Simulation summary

Q: What does DFT (r2SCAN) give for Nb3W (R-3m)?
A: The density of states within about 0.2 eV of the Fermi level is 1.095 states/eV per atom and the mean Fermi velocity is 5.756 10⁵ m/s.